Calculated properties

ωB97M-V/SMD//B3LYP-D4 gives the aqueous oxidation of the Ge-H bond of GeH2(SiH3)-H (a cluster model of SiGe) by peracetic acid with HF (3 further explicit waters, etchant at 1 mol/L, its parts already together, one-step oxidation) (remark: this method missed its lab check; B3LYP-D4 and ωB97M-V disagree, so the saddle may be misplaced; probably too high, as this functional overestimates saddles with a long O-O bond; ωB97M-V's barriers for Ge and SiGe are far above those from measured etch rates) a Gibbs energy barrier at 25 °C (largest rise from the reactants or any minimum reached first) of 130.7 kJ/mol and a log10 of the Eyring rate per bond in s⁻¹ (25 °C, 1 mol/L of preassociated etchant) of -10.1. r2SCAN-D4/SMD//B3LYP-D4 gives the SiF2-Si bond along an edge of a ten-atom silicon cage with H caps, as on Si(100), under aqueous H2O2/HF oxidation (3 additional explicit water molecules, 1 M preassociated etchant, stepwise oxidation) (remark: this method missed its lab check) a Gibbs energy barrier at 25 °C (largest rise from the reactants or any minimum reached first) of 33.5 kJ/mol and a log10 of the Eyring rate per bond in s⁻¹ (25 °C, 1 mol/L of preassociated etchant) of 6.9. ωB97M-V/C-PCM//B3LYP-D4 predicts that the aqueous cleavage of the Si-O bond of Si(OH)2F-OH by HF with HCl (3 further explicit waters, etchant at 1 mol/L, its parts already together, associative path) (remark: this method missed its lab check) has a Gibbs energy barrier at 25 °C (largest rise from the reactants or any minimum reached first) of 50.1 kJ/mol and a log10 of the Eyring rate per bond in s⁻¹ (25 °C, 1 mol/L of preassociated etchant) of 4.0. LC-ωPBE-D3(BJ)/SMD//B3LYP-D4 predicts that the aqueous cleavage of the Hf-O bond of HfF3-OHf(OH)3 (a cluster model of HfO2) by HF2⁻ (3 further explicit waters, etchant at 1 mol/L, an alternative to the lowest path found, a path on which the metal first binds the new group) (remark: this method missed its lab check; the metal has fewer neighbors than in many solids, so may react far more easily than its film; the metal may hold too few waters; ωB97M-V's barriers on metals are below measured ones; forms with a further bridge, which can be much lower, were left out) has a Gibbs energy barrier at 25 °C (largest rise from the reactants or any minimum reached first) of 60.1 kJ/mol. PBE0-D3(BJ)/SMD//B3LYP-D4 predicts that the Si-H bond of Si(OH)3-H broken by aqueous HF2⁻ in the presence of NH4⁺ (extra explicit H2O: 3, etchant: 1 mol/L, preassociated, mechanism: associative) (remark: this method missed its lab check) has a Gibbs energy barrier at 25 °C (largest rise from the reactants or any minimum reached first) of 56.7 kJ/mol and a log10 of the Eyring rate per bond in s⁻¹ (25 °C, 1 mol/L of preassociated etchant) of 2.9. r2SCAN-D4/SMD//B3LYP-D4 gives the aqueous oxidation of the Ge-Si bond of GeH2(SiH3)-SiH3 (a cluster model of SiGe) by H2O2 (1 further explicit water, etchant at 1 mol/L, multistep oxidation) (remark: this method missed its lab check; ωB97M-V's barriers for Ge and SiGe are far above those from measured etch rates) a Gibbs energy barrier at 25 °C (largest rise from the reactants or any minimum reached first) of 134.3 kJ/mol and a log10 of the Eyring rate per bond in s⁻¹ (25 °C, 1 mol/L of etchant) of -10.7. LC-ωPBE-D3(BJ)/SMD//B3LYP-D4 predicts that aqueous-phase Ge–O hydrolysis of Ge(OH)3-OSiH3, a cluster mimicking the oxide on SiGe, with H3O⁺ as the acid (associative pathway, 6 additional explicit waters, etchant concentration 1 mol/L) (remark: this method missed its lab check; probably too high, as the hydronium must stay beside the bond) has a Gibbs energy barrier at 25 °C (largest rise from the reactants or any minimum reached first) of 51.6 kJ/mol and a log10 of the Eyring rate per bond in s⁻¹ (25 °C, 1 mol/L of etchant) of 3.8. LC-ωPBE-D3(BJ)/SMD//B3LYP-D4 gives the aqueous cleavage of the Si-Si bond of SiH(OH)2-SiH3 (a cluster model of silicon) by OH⁻ with N(CH3)4⁺ (3 further explicit waters, etchant at 1 mol/L, its parts already together, associative path) (remark: this method missed its lab check; rough, as its top isn't a saddle) a Gibbs energy barrier at 25 °C (largest rise from the reactants or any minimum reached first) of 53.1 kJ/mol and a log10 of the Eyring rate per bond in s⁻¹ (25 °C, 1 mol/L of preassociated etchant) of 3.5. PBE0-D3(BJ)/SMD//B3LYP-D4 predicts that the cleavage of the Ge-H bond of GeH2(SiH3)-H (a cluster model of SiGe) by F⁻ with NH4⁺ in aqueous solution (explicit solvation by 3 extra waters, 1 molar etchant in preassociated form, direct channel, not via an adduct) (remark: this method missed its lab check; ωB97M-V's barriers for Ge and SiGe are far above those from measured etch rates) has a Gibbs energy barrier at 25 °C (largest rise from the reactants or any minimum reached first) of 139.3 kJ/mol and a log10 of the Eyring rate per bond in s⁻¹ (25 °C, 1 mol/L of preassociated etchant) of -11.6. LC-ωPBE-D3(BJ)/SMD//B3LYP-D4 predicts that the oxidation of the Ge–Si bond in SiGe (modeled by the cluster GeH(OH)2-SiH3) by H2O2 combined with HCl in aqueous solution (3 additional explicit water molecules, 1 M preassociated etchant, stepwise oxidation) (remark: this method missed its lab check; ωB97M-V's barriers for Ge and SiGe are far above those from measured etch rates) has a Gibbs energy barrier at 25 °C (largest rise from the reactants or any minimum reached first) of 97.5 kJ/mol and a log10 of the Eyring rate per bond in s⁻¹ (25 °C, 1 mol/L of preassociated etchant) of -4.3. PBE0-D3(BJ)/SMD//B3LYP-D4 gives the reaction of SiF3-SiH3 with H2O2/HCl in water (Si-Si bond oxidation, silicon cluster model) (3 additional explicit water molecules, 1 M preassociated etchant, stepwise oxidation) (remark: this method missed its lab check) a Gibbs energy barrier at 25 °C (largest rise from the reactants or any minimum reached first) of 55.9 kJ/mol and a log10 of the Eyring rate per bond in s⁻¹ (25 °C, 1 mol/L of preassociated etchant) of 3.0. ωB97M-V/C-PCM//B3LYP-D4 gives the aqueous cleavage of the Si-O bond of Si(CH2CH2CF3)(OH)2-OSiH3 (a cluster model of a low-k film or a silane's monolayer) by water (3 further explicit waters, in pure water, an alternative to the lowest path found, associative path) (remark: this method missed its lab check) a Gibbs energy barrier at 25 °C (largest rise from the reactants or any minimum reached first) of 109.3 kJ/mol. PBE0-D3(BJ)/SMD//B3LYP-D4 predicts that aqueous-phase Ge–O bond cleavage by H2O in the Ge(OH)3-OSiH3 model cluster for the oxide of SiGe (no added explicit waters, c(etchant) = 1 mol dm⁻³, alternative associative mechanism, the lowest path found being another) (remark: this method missed its lab check) has a Gibbs energy barrier at 25 °C (largest rise from the reactants or any minimum reached first) of 103.0 kJ/mol. PBE0-D3(BJ)/SMD//B3LYP-D4 predicts that the aqueous cleavage of the Si-N bond of Si(NH2)3-N(SiH3)2 (a cluster model of silicon nitride) by water (helped by H3PO4) (3 further explicit waters, etchant at 1 mol/L, associative path) (remark: this method missed its lab check; probably overstates the barrier, as another protonated group would leave first; another of the molecules may react from a side branch more easily; ωB97M-V's Si-N barriers are far below those from measured etch rates) has a Gibbs energy barrier at 25 °C (largest rise from the reactants or any minimum reached first) of 61.6 kJ/mol and a log10 of the Eyring rate per bond in s⁻¹ (25 °C, 1 mol/L of etchant) of 2.0. DLPNO-CCSD(T)/CBS//B3LYP-D4 plus ωB97M-V/SMD solvation predicts that wet-chemical oxidation by aqueous ClO⁻ of the Si-H bond in SiF3-H (microsolvated by 3 additional H2O, etchant at 1 M, multistep oxidative route, not the lowest identified) (remark: this method missed its lab check; rough, as a constrained structure stands in for a saddle; only the oxidant's O transfer was searched, and its Cl transfer may be much faster) has a Gibbs energy barrier at 25 °C (largest rise from the reactants or any minimum reached first) of 52.1 kJ/mol. ωB97M-V/C-PCM//B3LYP-D4 gives the aqueous oxidation of the Ge-Ge bond of GeH3-GeH3 (a cluster model of germanium) by H2O2 with HCl (3 more explicit waters, c(etchant) = 1 mol/L, etchant preassembled, oxidation in one step) (remark: this method missed its lab check; probably too high, as this functional overestimates saddles with a long O-O bond; ωB97M-V's barriers for Ge and SiGe are far above those from measured etch rates) a Gibbs energy barrier at 25 °C (largest rise from the reactants or any minimum reached first) of 151.8 kJ/mol and a log10 of the Eyring rate per bond in s⁻¹ (25 °C, 1 mol/L of preassociated etchant) of -13.8. ωB97M-V/C-PCM//B3LYP-D4 gives the breaking of the W-O bond in a cluster model of WO3, WO2(OH)-OWO2OH, on reaction with H3PO4 in the aqueous phase (plus 6 explicit H2O, etchant conc. 1 M, route beginning with attachment of the incoming group to the metal) (remark: this method missed its lab check; the vibrations don't confirm a saddle; the metal has fewer neighbors than in many solids, so may react far more easily than its film; the metal may hold too few waters; ωB97M-V's barriers on metals are below measured ones; forms with a further bridge, which can be much lower, were left out) a Gibbs energy barrier at 25 °C (largest rise from the reactants or any minimum reached first) of 65.1 kJ/mol and a log10 of the Eyring rate per bond in s⁻¹ (25 °C, 1 mol/L of etchant) of 1.4. r2SCAN-D4/SMD//B3LYP-D4 gives the NH3-assisted aqueous reaction Si(NH2)2(OH)-OSiH3 + H2O (Si–O cleavage, Si oxynitride cluster model) (explicit solvation by 3 further H2O, 1 mol/L etchant, second pathway other than the lowest identified, proceeding associatively) (remark: this method missed its lab check) a Gibbs energy barrier at 25 °C (largest rise from the reactants or any minimum reached first) of 76.5 kJ/mol. PBE0-D3(BJ)/SMD//B3LYP-D4 predicts that the aqueous reaction Si(NH2)2(OH)-NHSiH3 + F⁻ (Si–N cleavage, SiN_x cluster model) (associative pathway, 6 additional explicit waters, etchant concentration 1 mol/L) (remark: this method missed its lab check; ωB97M-V's Si-N barriers are far below those from measured etch rates) has a Gibbs energy barrier at 25 °C (largest rise from the reactants or any minimum reached first) of 46.4 kJ/mol and a log10 of the Eyring rate per bond in s⁻¹ (25 °C, 1 mol/L of etchant) of 4.7. r2SCAN-D4/SMD//B3LYP-D4 predicts that H3O⁺-driven hydrolytic Si–C bond breaking in aqueous solution for Si(OH)3–CF3, a cluster model of an unexposed or plasma-treated low-k film (associative pathway, 3 additional explicit waters, etchant concentration 1 mol/L) (remark: this method missed its lab check; probably too high, as the hydronium must stay beside the bond) has a Gibbs energy barrier at 25 °C (largest rise from the reactants or any minimum reached first) of 144.6 kJ/mol and a log10 of the Eyring rate per bond in s⁻¹ (25 °C, 1 mol/L of etchant) of -12.5. PBE0-D3(BJ)/SMD//B3LYP-D4 gives the reaction in which the F⁻ anion, accompanied by the NH4⁺ cation, splits the Si–O bond of Si(OSiH3)(CH3)2–OSiH3 (a cluster model of a low-dielectric-constant organosilicate) in water (extra explicit H2O: 3, etchant: 1 mol/L, preassociated, mechanism: associative) (remark: this method missed its lab check) a Gibbs energy barrier at 25 °C (largest rise from the reactants or any minimum reached first) of 80.8 kJ/mol and a log10 of the Eyring rate per bond in s⁻¹ (25 °C, 1 mol/L of preassociated etchant) of -1.4. r2SCAN-D4/SMD//B3LYP-D4 gives the aqueous cleavage of the Si-Si bond of Si(SiH3)(OH)2-SiH3 (a cluster model of silicon) by HF (no further explicit waters, etchant at 1 mol/L, direct path with no adduct) (remark: this method missed its lab check) a Gibbs energy barrier at 25 °C (largest rise from the reactants or any minimum reached first) of 132.9 kJ/mol and a log10 of the Eyring rate per bond in s⁻¹ (25 °C, 1 mol/L of etchant) of -10.5. PBE0-D3(BJ)/SMD//B3LYP-D4 predicts that the aqueous cleavage of the Sn-O bond of Sn(OH)3-OZn(OH)(H2O)2 (a cluster model of an oxide of In, Ga, Zn or Sn, such as IGZO or ITO) by H2O2 (keeping its O-O bond) (3 additional explicit water molecules, 1 M etchant, alternative to the lowest pathway found, incoming group binds to the metal first) (remark: this method missed its lab check; the metal has fewer neighbors than in many solids, so may react far more easily than its film; the metal may hold too few waters; ωB97M-V's barriers on metals are below measured ones; forms with a further bridge, which can be much lower, were left out) has a Gibbs energy barrier at 25 °C (largest rise from the reactants or any minimum reached first) of 47.1 kJ/mol. ωB97M-V/C-PCM//B3LYP-D4 gives the acidic hydrolysis of Si(OH)3-H with H3O⁺ in aqueous solution (Si–H bond scission) (associative pathway, 3 additional explicit waters, etchant concentration 1 mol/L) (remark: this method missed its lab check; probably too high, as the hydronium must stay beside the bond) a Gibbs energy barrier at 25 °C (largest rise from the reactants or any minimum reached first) of 123.6 kJ/mol and a log10 of the Eyring rate per bond in s⁻¹ (25 °C, 1 mol/L of etchant) of -8.9.